We ran MVS on the (100) surface plane of orthorhombic mercuric sulfide (HgS) (space group Pmn21) (15.3 Å thick film) and found that its E_vac − E_CBM is 4.44 eV.
We ran HSEsol on the hexagonal Rb2NaAs (11-20) surface (space group P63/mmc) (10.8 Å thick film) and found that its E_vac − E_CBM is 2.30 eV.
We ran HSE06 on the (010) surface of SrYCuS3 (space group P21/m) (3.9 Å film) and found that its E_vac − E_CBM is 2.62 eV.
When the (11-20) surface of BaSrTe2 (space group R3m) (11.7 Å film) is calculated with TM, the E_vac − E_CBM is 2.37 eV.
When the monoclinic CsZnI3 (110) surface (space group C2/m) (8.2 Å thick film) is calculated with HSEsol, the E_vac − E_CBM is 2.28 eV.
We ran TASK on the orthorhombic ordered Sn0.75Ge0.25O2 (010) surface (space group Immm) (9.9 Å thick film) and found that its E_vac − E_CBM is 5.82 eV.
We ran r2SCAN+D3(BJ) on an atomically thin sheet of rhombohedral LuH2Br (space group R-3m) (2L) and found that its E_vac − E_CBM is 3.03 eV.
We ran HISS on the rhombohedral RbTlI2 (11-20) surface (space group R3m) (9.8 Å thick film) and found that its E_vac − E_CBM is 1.91 eV.
We ran HSE06 on the (11-20) surface of CdGa2HfO6 (space group P-3m1) (3.4 Å film) and found that its E_vac − E_CBM is 3.56 eV.
We ran HSE12 on an atomically thin sheet of monoclinic ordered HfS0.5Te1.5 (space group C2/m) (2L) (remark: doubtful) and found that its E_vac − E_CBM is 4.66 eV.
We ran HSE06 on a neutral V_Hf center (next to 6 S) in a sheet of Hf2SnS5Se (27-atom supercell) (remark: doubtful) and found that its E_vac − E_CBM is 4.93 eV.
We ran r²SCAN on the (001) surface of CdSe (space group P42/mnm) (6.5 Å film) and found that its E_vac − E_CBM is 3.98 eV. Experiment gives CdSe (hexagonal, P63mc) an electron affinity of 4.95 eV.
When the tetragonal In2AlAsSb2 (100) surface (space group I-4m2) (4.4 Å thick film) is calculated with r²SCAN, the E_vac − E_CBM is 3.85 eV.
When the orthorhombic LaCN2F (100) surface (space group Cmcm) (5.8 Å thick film) is calculated with optPBE-vdW, the E_vac − E_CBM is 2.14 eV.
When the monoclinic Ag2CdGeSe3Te (010) surface (space group Cm) (12.6 Å thick film) is calculated with HSE06, the E_vac − E_CBM is 4.49 eV.
When a (100) slab of AgBS2 (~13 Å thick, indexed on the ordered crystal's axes) is calculated with PBEsol, the E_vac − E_CBM is 4.28 eV.